Simulation summary

Q: What does PET-OMAD-S (machine-learned potential) give for HfZrAu2 in Pmmm?
A: The Voigt–Reuss–Hill shear modulus is 39.03 GPa, the polycrystalline Young's modulus (Hill) is 107.0 GPa, the ν_VRH is 0.370, the longitudinal sound velocity v_l (polycrystalline) is 3.589 km/s, the aggregate shear-wave velocity V_S is 1.628 km/s and the Debye temperature (elastic) is 205.8 K.